Calculated properties

| Formula | Case | Functional | Remark | Quadrupole coupling C_Q of ¹⁷O [MHz] |
|---|---|---|---|---|
| amorphous InGaZnO4 | O atom (bonded to 1 In, 1 Ga and 2 Zn; 3.99 Å from the defect) at interstitial H (charge -1; as a hydroxyl; nearest metals Ga at 2.5 Å, Ga at 2.5 Å, Ga at 2.8 Å, Ga at 2.9 Å and In at 3.0 Å) | LAK on r2SCAN geometries | such values missed their lab check; a learned potential made the glass; metals trap two of the electrons, and in HSE06 such forms are almost never as stable as charge +1; includes a lasting rearrangement of the glass | -2.09 |